DFT results

sapphire (Al2O3), Ge_Al-N_O complex, minimum-energy configuration at every charge state / HSE (remark: the supercell may bias an open shell's anisotropy; not checked against measurements) / (+1/0) charge transition level above the VBM at -1.5% hydrostatic volume change: 1.953 eV / (+1/0) charge transition level above the VBM at +1.5% hydrostatic volume change: 1.979 eV / CTL (+1/0) referenced to the valence band edge, -2% in-plane biaxial strain on (001): 1.888 eV / CTL (+1/0) referenced to the valence band edge, +2% in-plane biaxial strain on (001): 1.850 eV / (+1/0) charge transition level above the VBM at -1% strain under uniaxial stress along [100], most favorable defect orientation: 1.951 eV / (+1/0) charge transition level above the VBM at +1% strain under uniaxial stress along [100], most favorable defect orientation: 1.954 eV